DFT results

| formula | symmetry | case | method | remark | E(3+/2+) - E_VBM [eV] | E_CBM - E(3+/2+) [eV] |
|---|---|---|---|---|---|---|
| monoclinic tetraboron carbide | Cm, No. 8 | Cl substitutional on C (Cl_C), site 2a, first coordination shell 4 × B, average site–B distance 1.56 Å | r²SCAN with HSE06 band edges | an unsure finite-size correction; the host's gap may be too narrow | 0.66 | 3.14 |